Simulation summary

## In3AsS3 (Cm)
HSE06 results
calculated band gap: 1.2 eV

## SrCa2Pd8Pt (R-3m)
r²SCAN results
calculated band gap: 0.0 eV

## RbInSb (C2/m)
HSE06 results
calculated band gap: 0.5 eV

## Sr2Bi2O5 (P2_1/c)
HSE06 results
calculated band gap: 3.1 eV

## Ni2MnRhO6 (R3)
r2SCAN+U results
calculated band gap: 0.0 eV

## Ta8Fe (I4/mmm)
r²SCAN results
calculated band gap: 0.0 eV

## Ca2HfS4 (Cmmm)
HSE06 results
calculated band gap: 2.6 eV

## GdIn3 (Pm-3m)
r²SCAN results
calculated band gap: 0.0 eV